We ran ωB97M-V//r2SCAN+rVV10 on HBr adsorbed on α-cristobalite SiO2(101) with 4.9 Si-CH3 per nm² (coverage 0.61 per nm², intact) (remark: not checked against measurements) and found that its adsorption energy, negative when adsorption is favourable is -0.28 eV.